* MgCuCo2N [P4/mmm, #123], 2/2 superlattice: MACE-MPA-0 (machine-learned potential) volume 11.8 A^3/atom
* ordered Cd0.5Zn0.5S0.5Se0.5 [P3m1, #156]: PBEsol lattice parameter a 4.047 Å, c lattice constant 6.649 Å, mass per unit volume 5.085 g cm⁻³, ⟨d_NN⟩ 2.402 Å, mean separation ⟨d⟩ between zinc and its 4 closest neighbors 2.430 Å
* Hf2NbNiSi4 [Pm]: PBEsol near-Fermi-level density of states (DOS, window half-width ≈ 0.4 eV) 0.438 states/eV per atom
* gallium(II) sulfide, 2D slab, parallel bilayer, S-on-Ga stacking: HSE06@PBE VBM depth below vacuum 6.45 eV
* lead chloride, 2D slab, parallel-stacked bilayer with Cl directly above non-interfacial Cl: rev-vdW-DF2 CBM depth below vacuum 4.56 eV
* InPN2, 2D slab: r2SCAN (remark: doubtful) work function φ 4.24 eV
* GeScSbSe4, 2D slab: LDA (remark: doubtful: the gap is so narrow that the bands may be crossed or inverted) calculated direct band gap 0.112 eV
* PtNiSe2, 2D slab, bilayer, 180° twist, Se on top of Se: rSCAN near-Fermi-level density of states (DOS, window half-width ≈ 0.2 eV) 0.485 states/eV per atom
* titanium diselenide, 2D slab, bilayer, 0° twist, Se atop Se: PBE+D3(BJ) lattice parameter a 3.444 Å, ⟨d_NN⟩ 2.565 Å, thickness excluding van der Waals radii 9.971 Å, centre-to-centre interlayer spacing 6.718 Å
* WS2, sheet, two layers, turned 180°, S over W: PBE+D3(BJ) bilayer E_bind per unit area 0.530 J/m2
* PtPdTe2S2 [Pm, #6]: PBE+D3(BJ) formation enthalpy -0.37 eV atom⁻¹
* SnSe2, sheet, two layers, parallel, Se over Se: HSE06@PBE CBM depth below vacuum 5.06 eV
* Al2B2N2AsP [P3m1, #156], 1/1 superlattice: PBEsol formation enthalpy -0.70 eV atom⁻¹
* Heusler Co2FeGe: r2SCAN (remark: doubtful) near-Fermi-level density of states (DOS, window half-width ≈ 0.4 eV) 0.226 states/eV per atom, spin polarization near the Fermi level 38.12 %
* ordered Zn0.5Cd0.5Se [P3m1, #156]: MACE-MPA-0+D3(BJ) (machine-learned potential) formation enthalpy -0.61 eV atom⁻¹
* PbSb2Te4, 2D slab, parallel bilayer, Te-on-Sb stacking: HSEsol calculated E_gap 0.74 eV
* ordered Hf0.5Ti0.5SiO4 [Cmmm, #65], 1/1 superlattice: AM05 electron effective mass 0.77 m0
* Hf2Zr2NbVN6 [P3m1, #156], 2/2 superlattice: PET-OMat-S (machine-learned potential) formation enthalpy -1.53 eV atom⁻¹
* MgCu2-type CaAl2: r2SCAN lattice parameter a 7.980 Å, mass per unit volume 2.458 g cm⁻³, ⟨d_NN⟩ 2.984 Å, mean separation ⟨d⟩ between aluminum and its 6 closest neighbors 2.821 Å [expt.: a = 8.02 Å (C15 Laves), density = 2.405 g/cm³ (X-ray density)]
* In3PSb2 [P3m1]: WC formation enthalpy -0.07 eV atom⁻¹
* ordered LuAuSn0.5Ge0.5 [P3m1, #156], 1/1 superlattice: optB88-vdW near-Fermi-level density of states (DOS, window half-width ≈ 0.4 eV) 0.181 states/eV per atom
* WSTe, 2D slab, bilayer, 180° twist, S on top of W: HSE06 (remark: doubtful) CBM depth below vacuum 2.90 eV
* GaAlS3 [Cc, #9]: PET-OMat-S (machine-learned potential) VRH shear modulus G 22.39 GPa, polycrystalline Young's modulus (Hill) 53.04 GPa, max. Γ phonon freq. (computed cell) 483.1 cm⁻¹, Poisson's ratio from the Hill-averaged bulk and shear moduli 0.185, longitudinal acoustic velocity (polycrystalline average) 4.526 km/s, aggregate shear-wave velocity V_S 2.815 km/s
* Y4AlInN6 [Pmmn], 2 + 2 superlattice: PBE0@PBE calculated E_gap 2.75 eV